RPA@r2SCAN run on Hf2Se3Te [Cm] finished: energy of mixing from HfSe2 and HfTe2 in the P-3m1 structure = 14.47 meV/atom
PET-OMat-S (machine-learned potential) run on Hf2SeTe3 [Cm] (remark: doubtful: it includes the strain energy of another functional's geometry) finished: energy of mixing from HfSe2 and HfTe2 in the P-3m1 structure = 1.980 meV/atom